Calculated properties

Task: estimate the DFT (r2SCAN) result for B2 IrAl (Pm-3m).
Answer: rigidity modulus 131 GPa and modulus of elasticity in tension 334 GPa

Task: estimate the DFT (r2SCAN) result for Zr6Ru6OsAl (R-3).
Answer: rigidity modulus 97 GPa and modulus of elasticity in tension 249 GPa

Q: What does DFT (r2SCAN) give for orthorhombic NaRh5P3 (Pnma)?
A: The rigidity modulus is 65 GPa and the modulus of elasticity in tension is 174 GPa.

Q: What does r2SCAN+rVV10 give for orthorhombic La3Sc2AsS6 (Cmc21)?
A: The rigidity modulus is 24 GPa and the modulus of elasticity in tension is 65 GPa.

Task: estimate the r2SCAN+rVV10 result for ZnGe2I6 (Fdd2).
Answer: rigidity modulus 10 GPa and modulus of elasticity in tension 26 GPa

Task: estimate the r2SCAN+rVV10 result for monoclinic InAsO4 (indium arsenate) (P21/c).
Answer: rigidity modulus 31 GPa and modulus of elasticity in tension 78 GPa

Q: What does r2SCAN+rVV10 give for tetragonal Ba2InO3Cl (P4/nmm)?
A: The rigidity modulus is 37 GPa and the modulus of elasticity in tension is 97 GPa.

Task: estimate the DFT (r2SCAN) result for tetragonal ordered WGe0.5Si1.5 (P4/nmm).
Answer: rigidity modulus 194 GPa and modulus of elasticity in tension 450 GPa